{"formula": "HfCp(NMe2)3 adsorbed on amorphous SiO2 with 4.1 F per nm²", "case": "molecular adsorption, coverage 0.69 nm⁻²", "xc": "RPBE-D3//r2SCAN+rVV10", "remark": "not checked against measurements; one small patch, and a learned potential made the glass; the surface is metastable, as it has a lower form", "energy of adsorption, negative when adsorption is favorable [eV]": -0.68}